Calculated properties

Pt (space group Fm-3m, cubic), Bi solute substituting for Pt at the 60° dislocation with Burgers vector 1/2⟨110⟩, 1/2⟨110⟩(111) slip system, dislocation line along ⟨110⟩, one defect every 8.3 Å along the dislocation by DFT (PBEsol) -> distance from Bi to its nearest atom (at the core) 2.75 Å, Löwdin charge of Bi (at the core) 0.08 e, distance of its best site from the core's centre 2.2 Å, excess Voronoi volume of its best site in the clean core 7.7 %